First-principles data

- the reaction HI* + Cl* → HCl* + I* on Ru(0001) precovered with 7.9 Cl per nm², 1.02 nm² cell: harmonic transition-state theory on rev-vdW-DF2 (remark: this method missed its lab check on clean surfaces' barriers; the barrier may be too high, as the path starts above the reactants' lowest state) log10 of the backward rate constant in s⁻¹ (300 °C, per site at unit coverages) 0.5
- gas-phase reaction BH2Br → BBr + H2: rev-vdW-DF2//PBE0-D3(BJ) (remark: not checked against measurements) reaction enthalpy at 298 K 268.2 kJ/mol
- amorphous multicomponent oxide with In, Ga and Zn cations in a mole ratio of 5:1:6, O atom (bonded to 1 Ga and 3 Zn; to 1 Ga and 2 Zn without the defect; 3.95 Å from the defect) at interstitial H (charge -1; as a hydroxyl; nearest metals Zn at 2.4 Å, Zn at 2.5 Å, Zn at 2.5 Å, Ga at 2.7 Å and In at 2.8 Å): r2SCAN meta-GGA (remark: such values missed their lab check; a learned potential made the glass; it may ionize in a larger cell; metals trap two of the electrons, and in HSE06 such forms are almost never as stable as charge +1; includes a lasting rearrangement of the glass; the sign means little, as η is near 1) quadrupole coupling C_Q of ¹⁷O -1.63 MHz, field-gradient asymmetry η 0.97
- the gas-phase ion-pair formation e⁻ + SnMe3(NHtBu) → SnMe2(NHtBu)⁺ + CH3⁻ + e⁻: ωB97M-V//ωB97X-D3(BJ) (remark: not checked against measurements) thermochemical threshold energy at 0 K 8.78 eV